First-principles data

Calculations on the monoclinic Sn2BaO3(110) surface (C2/c) (10.0 Å film) with DFT-HSE06 yield a mean nearest-neighbour (NN) spacing of 2.134 Å, a geometric slab thickness excluding atomic radii of 9.160 Å and a shortest interatomic distance d_min of 1.956 Å.
Calculations on the (100) surface of TaAs2 (I4/mmm) (10.2 Å film) with DFT-r2SCAN yield a mean nearest-neighbour (NN) spacing of 2.667 Å, a geometric slab thickness excluding atomic radii of 8.583 Å and a shortest interatomic distance d_min of 2.575 Å.
With r2SCAN+D3(BJ), we obtain for a two-dimensional (2D) nanosheet of monoclinic Pd2GeO6 (C2/m) (2 layers) a mean nearest-neighbour (NN) spacing of 1.951 Å, a distance between the outermost atomic planes of 6.397 Å and a mean layer spacing of 4.420 Å.
Calculations on the rhombohedral Zr3O2(10-11) surface (R-3c) (11.5 Å film) with DFT-r2SCAN yield a mean nearest-neighbour (NN) spacing of 2.199 Å, a geometric slab thickness excluding atomic radii of 10.44 Å and a shortest interatomic distance d_min of 2.093 Å.
With DFT-r2SCAN, we obtain for the trigonal SnFe5(10-10) surface (P-3m1) (3.5 Å film) a mean nearest-neighbour (NN) spacing of 2.373 Å, a geometric slab thickness excluding atomic radii of 2.639 Å and a shortest interatomic distance d_min of 2.275 Å.
Calculations on the orthorhombic MoV5(100) surface (Cmmm) (6.3 Å film) with DFT-r2SCAN yield a mean nearest-neighbour (NN) spacing of 2.532 Å, a geometric slab thickness excluding atomic radii of 4.402 Å and a shortest interatomic distance d_min of 2.508 Å.
Calculations on the orthorhombic zirconium pyrophosphate(001) surface (Pnnm) (10.9 Å film) with DFT-r2SCAN yield a mean nearest-neighbour (NN) spacing of 1.567 Å, a geometric slab thickness excluding atomic radii of 11.07 Å and a shortest interatomic distance d_min of 1.449 Å.
With DFT-r2SCAN, we obtain for the (100) surface of BaIr2As2 (I4/mmm) (4.0 Å film) a mean nearest-neighbour (NN) spacing of 2.556 Å, a geometric slab thickness excluding atomic radii of 3.424 Å and a shortest interatomic distance d_min of 2.355 Å.
With DFT-r2SCAN, we obtain for the trigonal Zn2PtY3(10-10) surface (P-3m1) (8.5 Å film) a mean nearest-neighbour (NN) spacing of 2.900 Å, a geometric slab thickness excluding atomic radii of 7.341 Å and a shortest interatomic distance d_min of 2.800 Å.
Calculations on the (100) surface of K2CdGeO4 (I-4) (14.7 Å film) with DFT-r2SCAN yield a mean nearest-neighbour (NN) spacing of 2.032 Å, a geometric slab thickness excluding atomic radii of 13.44 Å and a shortest interatomic distance d_min of 1.707 Å.
Calculations on the (10-10) surface of Ca4RhAu3 (R-3m) (4.3 Å film) with DFT-r2SCAN yield a mean nearest-neighbour (NN) spacing of 2.853 Å, a geometric slab thickness excluding atomic radii of 5.084 Å and a shortest interatomic distance d_min of 2.628 Å.
With DFT-r2SCAN, we obtain for the rhombohedral PtIr2Sc4(10-11) surface (R-3m) (7.7 Å film) a mean nearest-neighbour (NN) spacing of 2.623 Å, a geometric slab thickness excluding atomic radii of 6.725 Å and a shortest interatomic distance d_min of 2.547 Å.